PBE+D4 gives Na2O (P63/mmc, hexagonal) (remark: doubtful: the cell is unstable against strain in DFT) a C11 of 62.30 GPa, a C12 of 91.78 GPa, a C13 of 20.45 GPa, a C33 of 36.95 GPa and a C44 of 31.34 GPa.
PBE gives LaScO3 (P3m1, trigonal) (remark: doubtful: the cell is unstable against strain in DFT) a C11 of 181.8 GPa, a C12 of 135.2 GPa, a C13 of 63.69 GPa, a C33 of 110.4 GPa and a C44 of 54.17 GPa.
LDA gives SrCdO2 (R-3m, rhombohedral) a C11 of 200.1 GPa, a C12 of 106.7 GPa, a C13 of 90.09 GPa, a C33 of 181.3 GPa and a C44 of 48.76 GPa.
PET-OMat-S (machine-learned potential) gives PbHgSeTe (R3m, rhombohedral) a C11 of 20.58 GPa, a C12 of 23.96 GPa, a C13 of 11.84 GPa, a C33 of 38.40 GPa and a C44 of -11.45 GPa.